Calculated properties

HSE06@PBE run on SnSiC₂ (R3m, no. 160) finished: calculated energy band gap = 1.74 eV